Simulation summary

## monoclinic CaMgHg2Zn3S7 (Cm, No. 8)
vdW-DF2 results
remark: doubtful: it includes the strain energy of another functional's geometry
formation energy from the elements: -0.93 eV/atom

## trigonal BaSi2 (P-3m1, No. 164), Sc incorporated on the Ba sublattice (Sc_Ba), 25% Sc substitution
HISS results
DOS within ~0.4 eV of EF: 0.206 states/eV per atom

## tetragonal MoPd2 (I4/mmm, No. 139), neutral vacancy on the Pd sublattice (V_Pd), 27 atoms per supercell
HSEsol results
DOS within ~0.4 eV of EF: 0.590 states/eV per atom

## monoclinic Sn2GeSi2 (C2/m, No. 12), (100) slab, film thickness: 10.4 Å, termination: H
HSE06 hybrid DFT results
remark: doubtful: it includes the strain energy of another functional's geometry
surface formation energy with respect to the bulk and H2 molecules: 0.293 J m-2

## tetragonal Sc2ZrGa2 (P4/mbm, No. 127)
HSE06 hybrid DFT results
remark: doubtful: it includes the strain energy of another functional's geometry
formation energy from the elements: -0.53 eV/atom

## orthorhombic Cd2Mg5ZnTe8 (Amm2, No. 38)
HSE06 hybrid DFT results
volumetric mass density: 4.445 g/cc
⟨dNN⟩: 2.759 Å
lattice constant a: 9.116 Å
unit-cell edge length b: 9.122 Å
cell parameter along the c axis: 12.87 Å
Zn–neighbour distance averaged over the 4 closest atoms: 2.690 Å

## tetragonal MgBeSn2As4 (I-4, No. 82), (100) slab, film thickness 5.8 Å
r2SCAN+D3(BJ) results
valence band maximum below the vacuum level: 4.86 eV

## hexagonal WMo3S4Te4 (P-6m2, No. 187), neutral S antisite on the Te site (S_Te) (site 2 of 2), 48 atoms per supercell
r2SCAN+rVV10 results
mean outward NN displacement Δr around the defect: -0.055 Å
maximum host-atom displacement Δr_max: 0.056 Å

## PtPdTe3S, ultrathin sheet
rVV10 results
remark: doubtful
E_vac − EF: 4.51 eV

## AlSCl (P21/m), neutral Cl vacancy, 48-atom cell
rVV10 results
cell spin magnetic moment: 1 μB
largest atomic spin magnetic moment: 0.283 μB

## orthorhombic SrCuO2 (Cmcm, No. 63), Nb incorporated on the Cu sublattice (Nb_Cu), sublattice concentration 1/8
AM05 results
DOS within ~0.4 eV of EF: 0.263 states/eV per atom

## YFeF6, Co substituting for Fe in a sheet, 25% Co
r2SCAN+rVV10 results
cell spin magnetic moment: 19 μB
largest atomic spin magnetic moment: 4.184 μB

## monoclinic Ba2HfZrSn4O14 (C2, No. 5)
mBJ results
electron band mass: 0.58 m₀

## Ta4Mo, (001)-oriented film, ~8 Å thick ({100} of the parent cubic lattice), outermost Ta replaced by Zr
DFT (PBEsol) results
electron spin polarization in an energy window around EF: 7.91 %
largest atomic spin magnetic moment: 0.095 μB

## orthorhombic Sr3PSb (Pmmn, No. 59)
DD-RSH-CAM results
calculated band gap: 1.42 eV

## Sc2ZnVO6 (P1), neutral Sc vacancy (site 2 of 2), 30-atom cell
r2SCAN+D3(BJ) results
cell spin magnetic moment: 0.000 μB
largest atomic spin magnetic moment: 0.000 μB